crystal & case & method & remark & mean bond length of peroxide O bound to 3 cations (at the surface) [Å] & mean Bader charge of peroxide O bound to 3 cations (at the surface) [e] \\
\hline
a free-standing (110) film of 8 cation layers cut from polar orthorhombic (Pca21) ZrO2 & polar axis c, with 3 × (O added as a peroxide) on each face per 37 Å² cell & r²SCAN+rVV10 & not checked against measurements & 2.18 & -0.80 \\